Crystal & Case & Theory & Remark & Surface-normal component of the infrared intensity per cell [km/mol] \\
\hline
α-cristobalite SiO2(101) with 4.9 single silanols per nm² & band of the bend of HfH bonded to four O (one mode per cell) at the reacting site after the step O-Hf(OMe)3* → O-HfH(OMe)2* + H2C=O (earlier: Hf(OMe)4 monomer binds at O-H and loses OMe as MeOH), 1.6 nm² cell & rev-vdW-DF2 & not checked against measurements; the product may have lower forms & 0.0 \\
otherwise H-saturated Si(110) surface & band of the antisymmetric Ge-H stretch of GeH3 bonded to Ge (2 modes per cell) at the reacting site after the step GeH4(g) → GeH3* + H* (at two bonded surface atoms (bare Ge and bare Ge)), 1.3 nm² cell & DFT (PBEsol) & not checked against measurements; the product may have lower forms & 1.1 \\